Simulation summary

crystal, case, theory, remark, result
amorphous In-Ga-Zn oxide (In:Ga:Zn = 2:1:3), "Ga atom (bonded to 4 O; 3.95 Å from the defect) at an O vacancy holding two H (charge +2; as one H on metal and a hydroxyl; the missing O was bonded to 1 In and 3 Zn; nearest metals Zn at 1.7 Å, Zn at 2.2 Å, Zn at 2.2 Å, In at 2.5 Å and Zn at 3.0 Å)", DFT (r2SCAN), such values missed their lab check; a learned potential made the glass, gallium-71 quadrupolar coupling C_Q 20.0 MHz; quadrupole asymmetry parameter η 0.47
decomposition of surface-bound Al(C2H5)(CH3) to surface-bound Al(CH3) and C2H5 on aluminum-terminated Al3Ti(110), -, rev-vdW-DF2, this method puts whole depositions too far uphill, ΔE_r (each adsorbed species calculated separately) 0.01 eV